Simulation summary

[r²SCAN with HSE06 band edges] Si(100) with a Nb5Si3 overlayer, with interfacial Pt (remark: this method failed its lab check): barrier height Φ_Bn = 0.54 eV, barrier height Φ_Bp = 0.58 eV
[r²SCAN with HSE06 band edges] LaGa2 on Si(111) (remark: this method failed its lab check): barrier height Φ_Bn = 0.30 eV, barrier height Φ_Bp = 0.82 eV
[r²SCAN with HSE06 band edges] SiGe(110) with a V2AlC overlayer (remark: this method failed its lab check): barrier height Φ_Bn = 0.51 eV, barrier height Φ_Bp = 0.52 eV
[r²SCAN with HSE06 band edges] Si(111) with a ScSi overlayer, with interfacial Ba (remark: this method failed its lab check): barrier height Φ_Bn = 0.53 eV, barrier height Φ_Bp = 0.59 eV
[r²SCAN+rVV10 with HSE06 band edges] Pnma HfSi(001) on Fm-3m CaF2(111) (remark: this method failed a lab check: a barrier's change between two metals on one substrate): barrier height Φ_Bn = 2.75 eV, barrier height Φ_Bp = 6.74 eV
[r²SCAN with HSE06 band edges] AlGaN2(10-10) with a ZrOs2 overlayer (remark: this method failed its lab check): barrier height Φ_Bn = 1.85 eV, barrier height Φ_Bp = 2.34 eV
[r²SCAN with HSE06 band edges] W5Si3 on O-terminated diamond(110) (remark: this method failed its lab check): barrier height Φ_Bn = 3.12 eV, barrier height Φ_Bp = 2.18 eV
[r²SCAN+rVV10 with HSE06 band edges] Cr(110) on ZnTiO3(10−14) (ilmenite structure): barrier height Φ_Bn = 0.93 eV
[r²SCAN with HSE06 band edges] In2AsP(110) with a Li overlayer (remark: this method failed a lab check: a barrier's change between two contacts on one III–V crystal; this method failed a lab check: a barrier's change between two nitrides or other such compounds on Si or Ge): barrier height Φ_Bn = -0.92 eV, barrier height Φ_Bp = 1.67 eV
[r²SCAN+rVV10 with HSE06 band edges] ZrTe(10-10) [P-6m2]/Si3Ge(110) [P-4m2] [diamond structure (100)] interface (remark: this method failed a lab check: a barrier's change between two metals on one substrate): barrier height Φ_Bn = 0.38 eV, barrier height Φ_Bp = 0.45 eV
[r²SCAN+rVV10 with HSE06 band edges] Ti(0001) [P6_3/mmc]/HfO2(110) [Fm-3m] interface (remark: this method failed a lab check: a barrier's change between two metals on one substrate): barrier height Φ_Bn = 0.78 eV, barrier height Φ_Bp = 4.65 eV
[r²SCAN+rVV10 with HSE06 band edges] Ta2C(0001) [P-3m1]/ZnO(10-10) [P6_3mc] interface (remark: this method failed a lab check: a barrier's change between two metals on one substrate): barrier height Φ_Bn = -0.06 eV, barrier height Φ_Bp = 2.58 eV